r2SCAN predicts that ZrBa4O6 in R-3c, rhombohedral (T/K = 300) has a frequency below which heat is carried in 100 nm grains (50%) of 59 cm-1 and a frequency below which heat is carried in 100 nm grains (90%) of 213 cm-1.
r²SCAN + spin-orbit coupling gives Mg2PtSi in P63/mmc (remark: The undoped crystal's own electrons and holes change the coefficient by 10 μV/K or more up to 10²¹ per cm³ at 300 K, up to 10²¹ at 600 K and up to 10²¹ at 900 K, and the second set's often at heavier doping and lower temperature too. Those values hang on the overlap, and on giving electrons and holes the same relaxation time. HSE06 gives these bands no gap) a undoped conductivity over relaxation time (a, 300 K) of 530 ×10¹⁸ per Ω m s, a undoped conductivity over relaxation time (a, 600 K) of 530 ×10¹⁸ per Ω m s, a undoped conductivity over relaxation time (a, 900 K) of 530 ×10¹⁸ per Ω m s, a undoped conductivity over relaxation time (c, 300 K) of 80 ×10¹⁸ per Ω m s, a undoped conductivity over relaxation time (c, 600 K) of 82 ×10¹⁸ per Ω m s and a undoped conductivity over relaxation time (c, 900 K) of 87 ×10¹⁸ per Ω m s.
r²SCAN+rVV10 gives C10H6Cl6CoN2 in P-4b2 a mean phonon frequency (Co) of 172 cm-1, a mean phonon frequency (C) of 852 cm-1, a mean phonon frequency (N) of 735 cm-1, a mean phonon frequency (H) of 1670 cm-1 and a mean phonon frequency (Cl) of 194 cm-1.
r2SCAN predicts that Ba5B4O10F2 in C2/c, monoclinic has an energy of formation of -3.16 eV/atom.
r²SCAN+rVV10 predicts that La2YScSe6 in P21/c (remark: without LO-TO splitting) has a top optical phonon of 253 cm-1.
r²SCAN+U and HSE06 gives rhombohedral LaFeO3 in R-3c a strongest infrared line of 297 cm-1, a strongest infrared line's intensity of 2446 km/mol, a total infrared intensity of 5544 km/mol and a highest polar longitudinal frequency of 667 cm-1.
r2SCAN gives Pb7Cl2F12 in P-6, hexagonal a refractive indices for light polarised (across c) of 1.906 and a refractive indices for light polarised (along c) of 1.948.
r2SCAN predicts that CaSnO3 in R-3 has a mean linear thermal expansion (100 K) of 2.2 ppm/K, a mean linear thermal expansion (200 K) of 5.2 ppm/K, a mean linear thermal expansion (300 K) of 6.8 ppm/K, a mean linear thermal expansion (400 K) of 7.6 ppm/K, a mean linear thermal expansion (500 K) of 8.1 ppm/K and a mean linear thermal expansion (700 K) of 8.5 ppm/K.